First-principles data

1. PbSe, sheet, under an in-plane biaxial strain of -2%: MACE-MPA-0 (machine-learned potential) energy relative to the unstrained cell 9.231 meV/atom, mean in-plane stress, positive in tension -1.615 N/m
2. InSeTeTl in Ima2, orthorhombic, biaxially strained by +2% in the (010) plane, cell otherwise fixed: PET-OMAD-S (machine-learned potential) energy relative to the unstrained cell 4.620 meV/atom, mean in-plane stress, positive in tension 1.180 GPa
3. P2Zr in Pnma, orthorhombic, uniaxial [010] strain of -0.5%: PBEsol energy relative to the unstrained cell 0.259 meV/atom, uniaxial stress, positive in tension -0.974 GPa
4. Zr2CN in P4/mmm, +1.5% uniaxial strain along [100]: LDA (remark: doubtful: it includes the strain energy of another functional's geometry) energy relative to the unstrained cell 6.208 meV/atom
5. cubic MoNa2O4, under biaxial strain of +2% in the (001) plane: BLYP energy relative to the unstrained cell 3.297 meV/atom, mean in-plane stress, positive in tension 1.753 GPa
6. MnPtNi6 in Fm-3m, +0.75% uniaxial strain along [001]: SevenNet-l3i5 (machine-learned potential) energy relative to the unstrained cell 0.237 meV/atom, uniaxial stress, positive in tension 0.886 GPa
7. alpha-Ga4GeO8 in C2/m, monoclinic, under biaxial strain of -1% in the (010) plane: MACE-MPA-0 (machine-learned potential) energy relative to the unstrained cell 1.889 meV/atom, mean in-plane stress, positive in tension -2.699 GPa
8. Hf4CN2 in I-4m2, -0.75% uniaxial strain along [110]: PET-OMat-S (machine-learned potential) energy relative to the unstrained cell 0.784 meV/atom, uniaxial stress, positive in tension -2.490 GPa
9. Ge2Si in Imma, orthorhombic, +0.75% shear deformation between [001] and [100]: Tersoff (force field) energy relative to the unstrained cell 0.260 meV/atom, shear stress 0.511 GPa
10. CoNiSi4 in P4/mmm, tetragonal, biaxially strained by +1.5% in the (001) plane, cell otherwise fixed: SevenNet-0 (machine-learned potential) energy relative to the unstrained cell 5.640 meV/atom, mean in-plane stress, positive in tension 4.498 GPa
11. ordered AlP0.5As0.5 in R3m, rhombohedral, under biaxial strain of +0.75% in the (0001) plane: MACE-MPA-0 (machine-learned potential) energy relative to the unstrained cell 1.366 meV/atom, mean in-plane stress, positive in tension 1.318 GPa
12. ordered W0.5Mo0.5S2, sheet, under an in-plane biaxial strain of +2%: Stillinger-Weber (force field) energy relative to the unstrained cell 9.679 meV/atom, mean in-plane stress, positive in tension 2.618 N/m
13. ScBN2 in Cm, -1% biaxial strain in the (001) plane: PBE energy relative to the unstrained cell 1.898 meV/atom, mean in-plane stress, positive in tension -2.920 GPa
14. ZrTi2NbSi8 in Pm, +2% uniaxial strain along [100], other dimensions held: PET-OMAD-S (machine-learned potential) energy relative to the unstrained cell 4.147 meV/atom, uniaxial stress, positive in tension 4.434 GPa
15. O5Ta2 in Pmm2, orthorhombic, uniaxial [010] strain of +3%: PET-MAD-S 1.6 (machine-learned potential) (remark: doubtful) energy relative to the unstrained cell 6.569 meV/atom, uniaxial stress, positive in tension 5.315 GPa
16. CdK2Se4Si in I-4, tetragonal, uniaxial [110] strain of +1.5%: PET-OMAD-S (machine-learned potential) energy relative to the unstrained cell -0.302 meV/atom, uniaxial stress, positive in tension -0.225 GPa